Calculated properties

| formula | space group | case | functional | remark | result |
|---|---|---|---|---|---|
| Pt2Se2ClF3 | P1 | fixed Pt2Te2ClF3 cell | hybrid DFT (HSE06) | - | calculated minimum direct band gap 2.612 eV |
| Cu2SiS2Te | Imm2 | pressure: 12 GPa | DFT-PBEsol | without LO-TO splitting | ω_max(Γ) 583 cm-1 |
| Ga2SeTe2 | Imm2 | - | MACE-MPA-0 (machine-learned potential) | - | min. optical phonon freq. at Γ (imag. as negative) 40.68 cm-1 |
| CdPb3Se4 | Pm-3m | - | DFT-PBEsol | doubtful: the cell and its end members may not have kept one structure | energy of mixing ΔE_mix (reference states: PbSe and CdSe, both in space group Fm-3m) 36.92 meV atom⁻¹ |